Calculated properties

We ran r2SCAN+rVV10 on ordered Na0.5Li0.5BiTe2 in Pmma, no. 51 (superlattice, 2/2 stacking) (remark: doubtful: differences from other cells or methods may come from unequal k-meshes, smearings or other settings) and found that its electron effective mass is 0.07 m₀.
When CsAuO (cesium gold oxide) in Cmcm, no. 63 is calculated with DFT-PBE, the electron effective mass is 1.01 m₀.
We ran DFT-PBEsol on GaInO3 in Cm and found that its electron effective mass is 0.18 m₀.
We ran DFT-PBE on ordered Mg0.25Cd0.25Zn0.5S in P3m1, no. 156 (superlattice, 1/1 stacking) and found that its electron effective mass is 0.19 m₀.
We ran DFT-r2SCAN on aluminum nitride (AlN) in F-43m, no. 216 and found that its electron effective mass is 0.37 m₀.
When chalcopyrite silver indium telluride is calculated with DFT-r2SCAN, the electron effective mass is 0.06 m₀.
When BiLaTe2F2 in P3m1, no. 156 (superlattice, 2/2 stacking) is calculated with DFT-r2SCAN, the electron effective mass is 0.61 m₀.
We ran DFT-PBE on CsLaHf2O6 (cesium lanthanum hafnium oxide) in Amm2, no. 38 and found that its electron effective mass is 0.76 m₀.
When KLaHfTiO6 in Pmm2 (2 + 2 superlattice) is calculated with optB88-vdW, the electron effective mass is 1.13 m₀.
We ran DFT-PBE on NbTaSrLi2O7 in P4/mmm, no. 123 (superlattice, 2/2 stacking) and found that its electron effective mass is 0.43 m₀.
When SnZrSSe3 in P3m1, no. 156 (superlattice, 1/1 stacking) is calculated with DFT (LDA) (remark: doubtful: the gap is so narrow that the bands may be inverted), the electron effective mass is 0.38 m₀.
We ran DFT-r2SCAN on NaAgCl2 (sodium silver chloride) in P4/mmm, no. 123 (superlattice, 1/1 stacking) and found that its electron effective mass is 0.32 m₀.
We ran DFT-PBE on cubic BaZrO3 in Pm-3m and found that its electron effective mass is 0.51 m₀.
We ran DFT-PBEsol on Ga4P2AsSb in I-4 and found that its electron effective mass is 0.07 m₀.
When ordered WS0.5Se1.5 in P3m1, no. 156 is calculated with DFT (LDA), the electron effective mass is 0.45 m₀.
When CsRbSnCl6 (cesium rubidium tin chloride) in R-3m, no. 166 (superlattice, 2/2 stacking) is calculated with DFT-PBE, the electron effective mass is 0.61 m₀.
We ran revPBE+D3(BJ) on CsKSn2I6 in P4/mmm (1 + 1 superlattice) and found that its electron effective mass is 0.10 m₀.
We ran DFT-PBE on CsSc2CAs in P4mm (remark: doubtful) and found that its electron effective mass is 1.12 m₀.
When AlGaInScO6 in R3, no. 146 (superlattice, 1/1 stacking) is calculated with WC, the electron effective mass is 0.35 m₀.
We ran GLLB-SC on ordered Al0.5Ga0.5P0.5As0.5 in Pmm2, no. 25 (superlattice, 3/3 stacking) and found that its electron effective mass is 0.32 m₀.
When YNbO4 in P2/c is calculated with DFT-PBEsol, the electron effective mass is 1.79 m₀.
We ran DFT-r2SCAN on CsLuSe2 (cesium lutetium selenide) in R-3m, no. 166 and found that its electron effective mass is 0.44 m₀.
When rock-salt CsCl in Fm-3m is calculated with DFT-PBEsol, the electron effective mass is 0.40 m₀.
When ordered InMg0.5Zn0.5SiN3 in P1, no. 1 (superlattice, 2/2 stacking) is calculated with DFT-PBEsol, the electron effective mass is 0.25 m₀.
We ran rSCAN on ordered Ga0.75Al0.25P0.5Sb0.5 in Cm, no. 8 and found that its electron effective mass is 0.12 m₀.
We ran DFT-r2SCAN on Sc2TaNbO8 in Cmmm (2 + 2 superlattice) and found that its electron effective mass is 1.01 m₀.
When CsAuTe (cesium gold telluride) in Pmma, no. 51 is calculated with DFT-PBEsol, the electron effective mass is 0.35 m₀.
We ran DFT-r2SCAN on ordered ZnTe0.25S0.25Se0.5 in P3m1, no. 156 (superlattice, 3/3 stacking) and found that its electron effective mass is 0.15 m₀.
When ordered CuIn0.5Ga0.5O2 in P-3m1, no. 164 (superlattice, 1/1 stacking) is calculated with RPBE+D3, the electron effective mass is 0.45 m₀.
We ran DFT-PBE on ordered HfGe0.5Si0.5O4 in I-4, no. 82 and found that its electron effective mass is 1.24 m₀.
We ran DFT (LDA) on ordered Si0.5Ge0.5O2 in F-43m, no. 216 and found that its electron effective mass is 0.62 m₀.
When ZnSnO2 in P4/nmm (2 + 2 superlattice) is calculated with r2SCAN+rVV10, the electron effective mass is 0.37 m₀.